Calculated properties

- γ-TiCu [P4/nmm]: phonons alone in r2SCAN, at 300 K electronic mean free path ℓ at room temperature calculated with r²SCAN 6.4 nm